Simulation summary

HgZn7S7Se in P3m1 by r2SCAN (remark: without LO-TO splitting) -> highest optical phonon frequency at Γ 340 1/cm
Ag2CdSiSe4 in I-42m, -1% uniaxial strain along [001] by HSE06 (remark: without LO-TO splitting) -> highest optical phonon frequency at Γ 416 1/cm